Calculated properties

Within PBEsol+SOC, Pu4LuCo3 [I4/mcm] is found to have a magnetic moment per atom of 2.19 Bohr magnetons per atom.
ZnGa2SSe3 [P1] was studied in PET-OMat-S+D3(BJ) (machine-learned potential), where its formation energy from the elements equals -0.67 eV per atom.
LaPtGaO6 [P312] was studied in MACE-MPA-0 (machine-learned potential), where its lowest zone-centre optic mode frequency (negative when imaginary) equals 103.0 1/cm.
Within EAM (force field), Fe7Pt [I4/mmm] is found to have a bulk modulus K of 204 GPa.
Within MS0, CaK2Se2 [P-3m1] (ε_biax = +0.8% in the (10-10) plane) is found to have an average electron effective mass of 0.30 m0.
Within rev-vdW-DF2, CrFCl2 [Immm] (ε_biax = +2% in the (001) plane) is found to have a volume per atom of 19.1 Å^3/atom.
MoCu8 [I4/mmm] was studied in DFT-PBEsol, where its volume per atom equals 12.1 Å^3/atom.
Within DFT-PBEsol, Sc5Ag4In [P4/mmm] (+2.25% biaxial strain in the (001) plane, other dimensions held) is found to have an average DOS within approximately ±0.2 eV of the Fermi level of 0.887 states/eV per atom, a strain energy E_s of 11.10 meV per atom and a mean in-plane stress σ_∥ (positive = tensile) of 3.909 GPa.